Tb2MgPd [Fm-3m] by DFT-r2SCAN => volume 23.9 Å³ per atom